Computed values

a-InGaZnO4 (cooling rate 3 K/ps), O atom (bonded to 3 Ga; 3.84 Å from the defect) at interstitial H (charge -1; as H on metal; nearest metals In at 1.7 Å, Zn at 2.5 Å, Ga at 2.7 Å, Ga at 2.7 Å and Ga at 3.6 Å) | LAK on r²SCAN geometries (remark: such values missed their lab check; a learned potential made the glass; usually not the lowest form at this charge; includes a lasting rearrangement of the glass) | ¹⁷O quadrupolar coupling constant C_Q: 3.20 MHz